First-principles data

formula  space group  case  method  remark  result
tantalum disilicide  P6<sub>2</sub>22, hexagonal  Ir diffusing interstitially  DFT (r2SCAN)  not checked against measurements  activation energy for migration in the [100] direction 2.05 eV; barrier to long-range 3D migration 2.38 eV; solution energy at the highest saddle point, relative to bulk Ir 4.65 eV
surface reaction NH<sub>3</sub>(ads) + I(ads) → NH<sub>2</sub>(ads) + HI(ads) on W(110)  -  -  RPBE//rev-vdW-DF2  a lower path, on which other bonds change too, may exist  activation barrier with respect to the separately adsorbed reactants 2.18 eV
amorphous In-Ga-Zn-O (In:Ga:Zn = 2:3:1)  -  In atom (bonded to 6 O; 2.94 Å from the defect) at an O vacancy with one H 4.2 Å away (charge -1; as H on metal; the missing O was bonded to 2 In and 2 Ga; the metals nearest to the vacant site are In at 1.6 Å, Zn at 1.8 Å, Ga at 1.9 Å, Ga at 3.1 Å and Ga at 3.6 Å)  DFT (r2SCAN)  such values missed their lab check, which had only other elements; a learned potential made the glass; it may ionize in a larger cell; metals trap two of the electrons, and in HSE06 such forms are almost never as stable as charge +1  indium-115 quadrupolar coupling C_Q 145 MHz; asymmetry parameter of the nuclear quadrupole interaction 0.79
non-crystalline Ni<sub>36</sub>Al<sub>24</sub>N<sub>40</sub>  -  MQ model, initial moments aligned, static atoms  r2SCAN + Kubo-Greenwood on PBEsol geometries  the same calculation in PBEsol missed its lab check on glasses; the true value may be far higher, owing to localization; functionals differ widely on it; some moments ended antiparallel, which may not be the lowest order; some light atoms bonded to each other; its elements have begun to separate, so it may depend on the cell's size; not fully relaxed; this functional tends to overestimate metals' moments; a learned potential made the glass  ρ<sub>res</sub> of the spin channel aligned with the starting moments alone 1400 uOhm cm; residual resistivity of the spin channel antiparallel to the starting moments 1200 uOhm cm
rhodium metal  Fm-3m, cubic  substitutional-interstitial Al-H pair (Al on the Rh site), cell with 108 lattice sites, defect–defect distance 4.25 Å, 1 bridging host atom, H 6-fold coordinated to Rh  PBEsol on rescaled r2SCAN geometries  not checked against measurements  pair binding energy (positive when binding is favorable) 0.013 eV
amorphous In-Ga oxide (In:Ga = 3:1)  -  O atom (bonded to 4 In; 3.94 Å from the defect) at an O vacancy holding two H (charge +2; as one H on metal and a hydroxyl; the missing O was bonded to 3 In and 1 Ga; nearest metals Ga at 2.0 Å, In at 2.1 Å, In at 2.2 Å, In at 2.4 Å and In at 3.6 Å)  HSE06 on r2SCAN geometries  such values missed their lab check; a learned potential made the glass  C_Q(¹⁷O) 3.23 MHz
4H-silicon carbide  -  As incorporated on the Si sublattice next to Si on the C site, 4H polytype, charge 0, spin 1/2, on the hexagonal site of C and the quasi-cubic site of Si, about Cs symmetry, nucleus: Si with 3 Si at 2.16 to 2.18 Å and 1 As at 2.21 Å, part of the defect, 2.21 Å from the atom with the most spin  PBEsol on HSE06 geometries  this charge is never the stable one  Voronoi atomic spin population ρ 0.004 electrons
iridium(111) carrying a quarter monolayer of oxygen in fcc hollows, (2×2)  -  band of the antisymmetric Ru-C stretch of CH bonded to two C and Ru (mixed with the symmetric Ir-C stretch of CH bonded to two C and Ir; skeletal bend at CH bonded to two C and Ru; 2 modes per cell) at the reacting site after the step RuCp2 → Ru(C5H5)* + C5H5*, 1.0 nm² supercell  r2SCAN+rVV10  not checked against measurements; the product may have lower forms  IR intensity per cell with the field normal to the surface 1.0 km/mol
amorphous oxide of Ga and Zn in the atomic ratio 2:1  -  Ga atom (bonded to 5 O; 3.65 Å from the defect) at an O vacancy holding one H (charge +1; as H on metal; the missing O was bonded to 3 Ga; nearest metals Ga at 1.8 Å, Ga at 1.9 Å, Ga at 2.8 Å, Ga at 3.5 Å and Ga at 3.7 Å)  DFT (r2SCAN)  such values missed their lab check; a learned potential made the glass; includes a lasting rearrangement of the glass; the sign means little, as η is near 1  ⁷¹Ga C_Q -16.7 MHz; asymmetry parameter of the nuclear quadrupole interaction 0.96
amorphous In-Ga-Zn oxide (In:Ga:Zn = 2:1:2)  -  In atom (bonded to 5 O at 2.07 to 2.26 Å), defect-free, quenched sample 7  r2SCAN with semicore states  such values missed their lab check, which had only other elements; a learned potential made the glass  indium-115 quadrupolar coupling C_Q 408 MHz
threefold-coordinated Ge atom with one dangling bond and three Ge neighbours, near the interface between HfO<sub>2</sub> and Ge(001)  -  0.7 Å into the Ge from interface 2, the lower (001) face of Ge against HfO2, total charge 0, reaction: Ge-H + H′2 → Ge-H′ + HH′  r2SCAN+rVV10  one path at one site in one model; an end point may not be fully relaxed; more than one step, with one saddle converged; the path dips below its start; not checked against measurements  forward activation energy 1.18 eV
sapphire (aluminum oxide)  -  C incorporated on the O sublattice next to Mg incorporated on the Al sublattice, charge -1, spin 1, about C1 symmetry, nucleus: O with 4 Al at 1.85 to 2.00 Å, 2.66 Å from the atom with the most spin  hybrid DFT (HSE06)  -  ¹⁷O Fermi contact term -10.1 MHz; anisotropic ¹⁷O hyperfine coupling constant b (A∥ = a + 2b) -3.62 MHz; nuclear quadrupole coupling constant of ¹⁷O 2.65 MHz; nuclear quadrupole coupling asymmetry η 0.33; Voronoi atomic spin population ρ 0.043 electrons; s-orbital spin population in the atom's PAW sphere 0.003 electrons
gaseous GeMe(OMe)2  -  name: dimethoxo(methyl)germanium  G0W0@ωB97X-D3(BJ)//ωB97X-D3(BJ)  not checked against measurements  IE of occupied level 19, numbered from the top with degenerate levels merged 30.8 eV
3C-SiC (F-43m) with S on 6.25% of the Si sites (3.0×10²¹ cm⁻³)  -  periodic array of neutral dopants, at the undoped r2SCAN lattice, site symmetry 3m, no spin-orbit coupling  HSE06 on r2SCAN geometries  not checked against measurements; another form is close in energy, and other methods may prefer it  calculated in-gap impurity band centroid above the valence band edge 1.45 eV; calculated low-energy edge of the impurity band in the forbidden gap, measured from the VB top 1.05 eV; calculated upper edge of the in-gap impurity band relative to the VBM 1.53 eV; in-gap impurity band filling 100 %; in-gap IB weight on S 24 %; contribution from the neighbours of S to the impurity band in the band gap 39 %
Os/Ta(110) (single adatom)  -  -  DFT-PBEsol  the same calculation in r2SCAN+rVV10 missed its lab check on metal adatoms  adatom adsorption energy E<sub>ads</sub> (gas-phase atom as zero, negative if bound) -8.975 eV
amorphous In-Ga-Zn-O (In:Ga:Zn = 1:4:1)  -  O atom (bonded to 1 In and 2 Ga at 1.83 to 2.20 Å), defect-free, melt-quenched sample 3  r2SCAN with semicore states  such values missed their lab check; a learned potential made the glass  C_Q(¹⁷O) 5.88 MHz